We ran DD-RSH-CAM on Se-site Si ($\mathrm{Si_{Se}}$) in sphalerite ZnSe (remark: a further charge may be stable) and found that its q$_{max}$ (stable charge states) is 4 e and its lowest stable net charge is -2 e.

When Bi on Ga's site in ZnInGaO4 (space group R3m) is calculated with HSE06 (remark: a further charge may be stable), the q$_{max}$ (stable charge states) is 2 e and the lowest stable net charge is 0.00 e.